First-principles data

mTASK predicts that CrAg5 (space group C2/m) has a net spin moment of 0.0 μB per atom.

r²SCAN gives AuCuPdSn (space group Ama2) a D(E) averaged from about 0.2 eV below to about 0.2 eV above EF of 0.359 states/eV per atom.

OFR2 predicts that CrO6Zn3 (space group R3) has a strong optical absorption onset E_onset at 10 μm⁻¹ of 1.196 eV, a reflectance R at λ = 589 nm of 33.46 %, a RI at 589 nm of 3.025, an absorption index k at 589 nm of 1.408, a RI at 193 nm of 1.537 and an absorption index k at 193 nm of 1.039.

AM05 predicts that Cd4HgO5 (space group C2/m) has a D(E) averaged from about 0.2 eV below to about 0.2 eV above EF of 0.285 states/eV per atom.

r²SCAN predicts that sodium titanium disulfide (NaTiS2) (space group P-3m1) has a mass density of 3.095 g/cm^3, an average nearest-neighbor distance ⟨dNN⟩ of 2.567 angstrom, a cell parameter a of 3.512 angstrom, a cell parameter along the c axis of 6.782 angstrom and an average Ti-site bond length (6 nearest neighbors) of 2.483 angstrom.

PBEsol gives Cr2IrO8Sb (space group Cmmm) (uniaxial [001] strain of -1.5%) a net spin moment of 0.3 μB per atom.

PET-MAD-S 1.6 (machine-learned potential) predicts that BaAlSiF (space group P4/nmm) has an enthalpy of formation of -1.8 eV per atom.

LDA gives Co2Pt (space group Cmcm) (spins 90° spiral) a maximum local spin moment of 1.393 μ_B and a total energy relative to the calculation initialised with parallel magnetic moments of 146.0 meV per Co atom.

r²SCAN gives Cu2PdSn4 (space group R-3m) a D(E) averaged from about 0.2 eV below to about 0.2 eV above EF of 0.361 states/eV per atom.

SevenNet-0 (machine-learned potential) predicts that Al4MoNb3 (space group Amm2) has a ΔE vs. I4mm order of 2.332 meV atom⁻¹.

HSE06 predicts that Br6K2Si (space group I4/m) has a reflectance R at λ = 589 nm of 8.730 %, a RI at 589 nm of 1.839, an absorption index k at 589 nm of 0.000, a RI at 193 nm of 2.396 and an absorption index k at 193 nm of 0.132.

r2SCAN+SOC gives GeSiTa (space group P3112) (uniaxial [0001] strain of -1.6%) a volume of 15 A^3/atom.

optPBE-vdW gives C6H4ClN3 (space group P-1) (P = 0.5 GPa) a theoretical smallest valence-to-conduction band gap at the same k-point of 2.778 eV.

HSE03 predicts that Ga2TiZn (space group P4/mmm) has a stiffness matrix element C13 of 60.93 GPa, a stiffness matrix element C33 of 222.6 GPa, a stiffness matrix element C44 of 65.02 GPa, a polycrystalline Poisson's ratio ν (Hill average) of 0.231, a longitudinal sound velocity vl (polycrystalline) of 5.485 km/s and a transverse elastic wave velocity in the polycrystal of 3.243 km/s.

MACE-MPA-0 (machine-learned potential) predicts that Ge6Ni6V (space group P6/mmm) has a Voigt–Reuss–Hill shear modulus of 60.37 GPa, a VRH-averaged elastic modulus E of 159.6 GPa, a stiffness matrix element C11 of 212.7 GPa, a stiffness matrix element C12 of 96.82 GPa, a stiffness matrix element C13 of 104.6 GPa and a stiffness matrix element C33 of 334.7 GPa.

PBEsol predicts that Co2Mg3Mn (space group P4/mmm) has a stiffness matrix element C13 of 69.68 GPa, a stiffness matrix element C33 of 123.2 GPa, a stiffness matrix element C44 of 75.96 GPa, a maximum local spin moment of 3.271 μ_B and a polycrystalline Poisson's ratio ν (Hill average) of 0.328.